{"compound": "Cl-covered Si(100)-p(2×1) with all dimers doubly occupied (one Cl per dimer Si)", "system": "C atom (in C4H10AlO; bonded to H, O and 2 C) of reacted AlMe2(OiPr) (split into C4H10AlClO (with Cl from the slab, with no bond to the surface) and CH3 (on Si)), areal coverage of 0.85 per square nanometer", "method": "PBEsol ΔSCF on r2SCAN+rVV10 geometries", "remark": "not checked against measurements; other products may be lower", "ΔBE(C 1s) vs. C bonded to H, O and 2 C in AlMe2(OiPr)(g) [eV]": -0.78}
{"compound": "unsupported slab model of β-Ga2O3(010) built from 10 cation layers of the C2/m crystal", "system": "Miller indices refer to a 12.2 × 3.0 × 5.8 Å cell, 2 O per 69 Å² cell on each surface replaced by 2 F each", "method": "r2SCAN+rVV10", "remark": "not checked against measurements", "relaxation of the metal-layer spacing d_1,2 compared with the bulk crystal (first layer on the side with the higher vacuum energy level) [%]": -9.5, "relaxation of the metal-layer spacing d_2,3 compared with the bulk crystal (first layer on the side with the higher vacuum energy level) [%]": 4.5, "relaxation of the metal-layer spacing d_3,4 compared with the bulk crystal (first layer on the side with the higher vacuum energy level) [%]": -1.5, "relaxation of the metal-layer spacing d_4,5 compared with the bulk crystal (first layer on the side with the higher vacuum energy level) [%]": 1.1, "relaxation of the metal-layer spacing d_5,6 compared with the bulk crystal (first layer on the side with the higher vacuum energy level) [%]": -0.9, "relaxation of the metal-layer spacing d_6,7 compared with the bulk crystal (first layer on the side with the higher vacuum energy level) [%]": 1.0}
{"compound": "Sr-alloyed rock-salt MgO containing 4 Sr in place of Mg per 16 formula units", "system": "Cm structure, one quasi-random supercell, no external stress, pseudo-cubic axes a, b, c from shortest to longest", "method": "DFT (LDA)", "remark": "the same calculation in r2SCAN+rVV10 missed its lab check; the cell is polar, so this may be a frozen ferroelectric's response", "soft-mode frequency along the a axis [cm^-1]": 28, "b-axis soft-mode frequency [cm^-1]": 28, "ω_soft (E ∥ c) [cm^-1]": 97, "proportion of the ionic dielectric response along a arising from the soft phonon": 0.82, "soft-mode dielectric strength normalised to the sum over all polar phonons (E ∥ b)": 0.82, "soft-mode fraction of the ionic dielectric constant along c": 0.34}
{"compound": "hydrogen-covered Si(001)-(2×1) surface, apart from the reaction site, with one phosphorus atom directly underneath that site", "system": "reaction Si2H6(g) → SiH3* + SiH3* (dissociative adsorption) at the two atoms of one dimer (bare Si and bare Si), A = 2.36 nm² per surface cell", "method": "RPBE//r2SCAN+rVV10", "remark": "not checked against measurements", "reactant adsorption energy (negative if bound) [eV]": 0.36, "energy of reaction, from isolated reactants to product [eV]": -0.92}